Computed values

crystal	symmetry	case	method	remark	result	experiment
Mg3MnO4	Cmmm	-	GGA-PBEsol	doubtful	m_h* (harmonic average over directions) 2.781 m_0	-
Mg2In2S3Te2	P-3m1	-	r²SCAN+D3(BJ)	-	m_h* (harmonic average over directions) 0.300 m_0	-
3C-SiC	F-43m	-1% biaxial strain in the (111) plane	GLLB-SC	-	m_h* (harmonic average over directions) 0.526 m_0	unstrained SiC (3C, F-43m): hole mass 0.45 m_e
SrIn2S4	I422	-	r²SCAN	-	m_h* (harmonic average over directions) 0.922 m_0; G_Hill 19.38 GPa; aggregate Young's modulus Y (VRH) 48.99 GPa; C11 53.55 GPa; C12 20.40 GPa	-